1. C₅H₂Cl₃N (P2₁/c, monoclinic): r²SCAN+rVV10 computed VBM–CBM gap 3.49 eV
2. Tl₃In₄GaI₈ (R3̄m, rhombohedral): r²SCAN+rVV10 average Bader volume per Tl atom 33.2 Å³, average Bader volume per In atom 32.1 Å³, average Bader volume per Ga atom 26.6 Å³, average Bader volume per I atom 49.2 Å³
3. Ti₉Ga₂Al (P4/mmm, tetragonal): r2SCAN N(EF) 0.87 per eV per atom
4. Sc₂ZrNi₃ (Cmmm, orthorhombic): r2SCAN average Bader volume per Sc atom 11.0 Å³, average Bader volume per Zr atom 14.1 Å³, average Bader volume per Ni atom 19.8 Å³
5. Ra₂LaMoO₆ (C2/m, monoclinic): r²SCAN+U VB1–VB2 splitting in the spin channel of the VBM 1.54 eV
6. C₃H₆N₂O₄ (P2₁/c, monoclinic): r²SCAN+rVV10 electron effective mass m* 8.10 m₀
7. Ce₅NpN₆ (C2/m, monoclinic): r2SCAN E_f -1.68 eV per atom
8. La₂Ta₃Ge₄ (P2₁/c, monoclinic): r2SCAN average Bader volume per La atom 20.8 Å³, average Bader volume per Ta atom 17.9 Å³, average Bader volume per Ge atom 21.5 Å³
9. double perovskite La₂NiRuO₆: r²SCAN+U principal EFG component Vzz at the La site -10.8 ×10²¹ V/m², asymmetry parameter of the electric field gradient at La 0.57, modulus of the lanthanum nuclear quadrupole coupling e²Qq/h 53.6 MHz, position of the highest-frequency peak in the lanthanum NQR spectrum 11.1 MHz, principal EFG component Vzz at the Ni site 0.56 ×10²¹ V/m², asymmetry parameter of the electric field gradient at Ni 0.98
10. TiCoRhSn (F4̄3m, cubic): r2SCAN DOS at EF with SOC 0.18 per eV per atom
11. CaZnIn₂ (Cmcm, orthorhombic): r2SCAN mean Bader charge on calcium atoms 1.35 e, mean Bader charge on zinc atoms -0.47 e, mean Bader charge on indium atoms -0.44 e
12. PtCu2Zn (Pmmn): r2SCAN mean Bader charge on platinum atoms -0.84 e, mean Bader charge on copper atoms 0.17 e, mean Bader charge on zinc atoms 0.51 e
13. Cs₂NaAlH₆ (R3̄m, rhombohedral): r2SCAN principal EFG component Vzz at the Na site -0.38 ×10²¹ V/m², asymmetry parameter of the electric field gradient at Na 0.00, modulus of the sodium nuclear quadrupole coupling e²Qq/h 0.952 MHz, position of the highest-frequency peak in the sodium NQR spectrum 0.476 MHz
14. HgTeO3 (P-1): r2SCAN O 2p orbital occupancy per atom 5.0, centre of gravity of the occupied O 2p states with respect to the top of the valence band -2.57 eV
15. La₂PdCu₄Ge₃ (P4̄m2, tetragonal): r2SCAN La 5d orbital occupancy per atom 2.2, mean energy of the filled lanthanum 5d states measured from the Fermi level -2.58 eV, La 4f orbital occupancy per atom 0.2, mean energy of the filled lanthanum 4f states measured from the Fermi level -1.87 eV, Pd 4d orbital occupancy per atom 9.4, mean energy of the filled palladium 4d states measured from the Fermi level -2.93 eV
16. Pd₃Pt₄In (C2/m, monoclinic): r2SCAN In 5p orbital occupancy per atom 2.1, mean energy of the filled indium 5p states measured from the Fermi level -4.30 eV